Compound, Symmetry, System, Functional, Remark, Result
InGaZnO4, P2/m, "Hf on In's site next to Li on Zn's site, with its cations ordered, in its lowest form at each charge", hybrid DFT (HSE06), not checked against measurements, "change in defect formation energy at -1.5% volumetric strain under hydrostatic deformation, charge state 0 -70 meV; change in defect formation energy at +1.5% volumetric strain under hydrostatic deformation, charge state 0 58 meV; change in defect formation energy at -2% biaxial strain in the (001) plane for charge state 0 -20 meV; change in defect formation energy at +2% biaxial strain in the (001) plane for charge state 0 -8 meV; ΔE_f (q = 0) at -1% strain under uniaxial stress along [100] 12 meV; ΔE_f (q = 0) at +1% strain under uniaxial stress along [100] -14 meV"
4H-carborundum, -, "Pt_{Si} defect, 4H polytype, hexagonal (h) Si site, charge +2, no free-carrier scattering, averaged over directions", PBEsol (partly with r²SCAN force constants) + T-matrix and Boltzmann transport, "the same calculation in r2SCAN missed its lab check on dopants that give free carriers; the defect's scattering is probably a little low; from a small supercell, whose images affect the defect strongly", "lattice thermal conductivity at room temperature for a defect concentration of 1 × 10¹⁷ cm⁻³ 420 W m⁻¹ K⁻¹; k_L (300 K, defect conc. 1e18 cm⁻³) 388 W m⁻¹ K⁻¹; lattice thermal conductivity κ_l (300 K, 1e19 defects/cm³) 288 W m⁻¹ K⁻¹; lattice thermal conductivity (LTC) with 1 × 10^20 defects/cm^3 at room temperature 128 W m⁻¹ K⁻¹"
monoclinic HfO2, P21/c, "Zr on Hf's site, charge -1, spin 1/2, about C1 symmetry, nucleus: Hf with 7 O at 2.07 to 2.25 Å, 3.32 Å from the atom with the most spin", hybrid DFT (HSE06), "hardly checked against measurements for such a metal; the orbital term is left out, and may be large; the isotropic part lacks core polarization", ¹⁷⁷Hf A-tensor eigenvalue of smallest magnitude -5.51 MHz; ¹⁷⁷Hf principal hyperfine coupling constant (middle by magnitude) -13.3 MHz; largest-magnitude principal value of the ¹⁷⁷Hf hyperfine tensor -14.8 MHz
interstitial O near the interface of amorphous SiO2 on amorphous InGaZnO4 (model 2), -, "1.1 Å into the amorphous InGaZnO4 from interface 2, bonded to 2 In + 1 Zn at charge +2, bonded to 2 In + 1 Zn at charge -2", hybrid DFT (HSE06), one site in one model; the defect moves or rebonds away from this site; this method missed its lab check, U_eff = E(q+1) + E(q−1) − 2E(q) at q = +1 0.76 eV
"α-cristobalite SiO2(101) precovered with 4.9 F/nm², with a further 1.2 HF/nm² adsorbed", -, "removal of one surface atom as SiF4(g), 1.63 nm² cell", r²SCAN+rVV10, "not checked against measurements; a rebuilt layer, which a real surface needn't reach; an upper bound", "minimum removal energy over the sites sampled, any ligands coming from the surface 2.83 eV"
extra hydrogen atom in an interstitial position near the (001) Si/SiO2 boundary (atomistic model 3), -, "5.6 Å into the amorphous SiO2 from interface 1, bonded to 1 O at charge +1, bonded to 1 Si at charge -1", hybrid DFT (HSE06), one site in one model; this method missed its lab check, "isotropic 1H hyperfine splitting constant of the atom bearing the most spin density, in the 0 charge state 1467.0 MHz"
hydrogen-passivated Ge(100)-2×1 surface with one hydrogen atom on each dimer atom, -, "etch step (*Ge)2(*GeH)GeH + H2O(g) + H2O(g) → (*Ge)2(*GeH)Ge(OH) + H2(g) + H2O(g) (H2O replacing H, with a second H2O as the proton's relay), 1.28 nm² cell", HSE06-D3(BJ)//r²SCAN+rVV10 with a ωB97M-V cluster correction, r2SCAN+rVV10 missed its lab check on barriers, "E(TS) − E(adsorbed reactants) 2.06 eV; ΔE_TS vs. isolated reactants 1.43 eV; reverse barrier from the adsorbed products 1.91 eV; ΔE_overall (maximum of later-state minus earlier-state energy, incl. desorption) 2.06 eV"
EI fragmentation AgCl(PH3) + e⁻ → [PH3]⁺ + AgCl + 2e⁻ (gas phase), -, -, ωB97M-V//ωB97X-D3(BJ), not checked against measurements, thermodynamic threshold energy at 0 K 11.07 eV